First-principles data

compound & symmetry & system & theory & remark & result \\
\hline
Ba3Pd7In2 & C2/m & - & r2SCAN-L & - & DOS within ~0.4 eV of EF 0.439 states/eV per atom \\
(110) CdGaNO surface & Pca21 & thickness t = 8.9 Å & r2SCAN & - & VBM depth below vacuum 5.5 eV \\
(110) ordered TlBr0.8I0.2 surface & I4/mmm & thickness t = 13.3 Å & r2SCAN & - & surface formation energy 0.1 J m⁻² \\
Sr2IrCd2 & C2/m & - & HSE06 & - & calculated bandgap energy 0.0 eV \\
ScTiIrNi & F-43m & - & optB88-vdW & - & DOS within ~0.4 eV of EF 0.907 states/eV per atom \\
Pt4Ni3Pd3Cu2 & I4/mmm & - & r2SCAN & doubtful & magnetization M 0.4 μ_B/atom \\
GaBAl3N5 & Cm & - & r2SCAN & - & Ga–neighbour distance averaged over the 4 closest atoms 1.931 Å; B–neighbour distance averaged over the 4 closest atoms 1.680 Å \\
Pd6AgBi & P4/mmm & - & MVS & - & DOS within ~0.4 eV of EF 0.713 states/eV per atom \\
pyrite-type PbO2 & - & carbon on the oxygen site, substituted fraction x = 1/16 & r2SCAN+rVV10 & - & calculated HOMO-LUMO gap 0.000 eV \\
(110) RhCo surface & I41/amd & thickness t = 10.2 Å & PBEsol & - & E_vac − EF 4.7 eV \\
ordered Sn0.4Si0.1Ge0.5 & Cm & bismuth on the tin site (site 2 of 4), substituted fraction x = 1/12 & SevenNet-l3i5 (machine-learned potential) & - & ΔE_sub 0.6 eV \\
(10-11) MgNi6Ge6 surface & P6/mmm & thickness t = 11.4 Å & vdW-DF3-opt1 & - & DOS within ~0.2 eV of EF 0.494 states/eV per atom \\
Hf4S3Se4Te & P3m1 & zirconium on the hafnium site (site 2 of 4), Zr doping level: 6.25% & HSE06+D3(BJ) & doubtful: the k-mesh, or the interpolation on it, may be too coarse & DOS within ~0.4 eV of EF 0.117 states/eV per atom \\
Ba3FeBi2O9 & P-3m1 & neutral missing oxygen atom (next to 1 Fe), calculated in a cell of 30 atoms & HSE12s & - & net spin magnetisation per cell 8.002 Bohr magnetons; highest spin moment of any atom 4.194 Bohr magnetons \\
ZrTiAg & P4/nmm & - & PBEsol & - & bulk modulus B 119 GPa \\
Ag4Sn2Se5 & P-1 & phosphorus on the selenium site (next to 6 Sn), substituted fraction x = 1/15 & r2SCAN & - & DOS within ~0.4 eV of EF 0.463 states/eV per atom \\
Rb3IrO4 & I4/mmm & Cl substituting for O, 6.25% Cl & r2SCAN & - & cell length a 6.663 Å; lattice parameter c 7.491 Å; mean separation between the doped site and its nearest neighbour (NN) 2.481 Å; change in average atomic volume 4.731 % \\
(100) Pt4Cu5 surface & I4/mmm & thickness t = 15.8 Å & PBEsol & - & surface formation energy 2.2 J m⁻² \\
K2AgAuS2 & C2/m & (010) surface, 12.6 Å film & TM & - & VBM depth below vacuum 4.6 eV \\
FePO4 & P-1 & neutral missing oxygen atom (site 1 of 4), calculated in a cell of 36 atoms & PBEsol+DMFT & - & maximum dynamically screened moment of a d shell in the paramagnetic state 4.732 Bohr magnetons; largest instantaneous d-shell moment m_inst 4.756 Bohr magnetons \\
Ga5Al2P4Sb3 & Cm & germanium on the antimony site (site 2 of 3), substituted fraction x = 1/9 & LDA & doubtful & net spin magnetisation per cell 0.323 Bohr magnetons; highest spin moment of any atom 0.049 Bohr magnetons \\
PtPdZn4 & C2/m & (100) surface, 12.2 Å film & r2SCAN & - & surface formation energy 1.0 J m⁻² \\
Sr2Rh4BiSb3 & C222 & Sn substituting for Sb (5-fold site), 1 in 9 & PBEsol & - & cell length a 6.425 Å; unit-cell parameter b 6.485 Å; lattice parameter c 10.62 Å; mean dopant–neighbour distance over the 5 closest atoms 2.658 Å; change in average atomic volume 0.179 % \\
CaTi2Ir3 & P4/mmm & neutral iridium self-interstitial, supercell size: 54 atoms, reference: pure elements & PET-OMat-S (machine-learned potential) & - & defect formation enthalpy ΔHf 3.1 eV \\